Simulation summary

Ca–Tl pair (neutral atoms, isolated), state: lowest found, energy reference: free atoms
functional: scalar-relativistic ωB97M-V
remark: not checked against measurements; lacks spin-orbit coupling, which matters here
pair interaction energy at an interatomic distance of 1.6 Å: 20.34 eV
pair interaction energy at an interatomic distance of 1.8 Å: 10.35 eV
pair interaction energy at an interatomic distance of 2 Å: 5.262 eV
pair interaction energy at an interatomic distance of 2.2 Å: 2.627 eV
pair interaction energy at an interatomic distance of 2.4 Å: 1.306 eV
pair interaction energy at an interatomic distance of 2.6 Å: 0.496 eV

gas-phase abstraction Ru(C2H5)Cp(CO)2 + OH → Ru(CH3CH)Cp(CO)2 + H2O
functional: ωB97X-D3(BJ)
r(C–H) of the reacting bond in the first reactant: 1.10 angstrom
MBO of the reacting C–H bond in reactant 1: 0.95
Hirshfeld partial charge on the Ru atom of the first reactant: 0.33 e
first-reactant Hirshfeld net charge on the reacting C: -0.20 e

acid dissociation [Cd(OH)₂(H₂O)₄] ⇌ [Cd(OH)₃(H₂O)₂]⁻ + H₂O + H⁺ in aqueous solution
functional: ωB97M-V/SMD//B3LYP-D4 with 12 explicit outer waters
remark: this method missed its lab check; the method's mean absolute error on like measurements is 1.6 log units
negative base-10 logarithm of the acid dissociation constant at 25 °C: 13.5
standard Gibbs free energy of reaction at 25 °C: 77.2 kJ/mol

gadolinium-doped wurtzite Al₀.₈₃Sc₀.₁₇N (8.33% of cation sites), 0 GPa, Al₃₆Sc₈Gd₄N₄₈ quasirandom supercell, single configuration, one polar domain
functional: r2SCAN
remark: not checked against measurements
e33: 2.01 C/m2
e31: -0.68 C/m2
e15: -0.31 C/m2
e31,f: -1.64 C/m2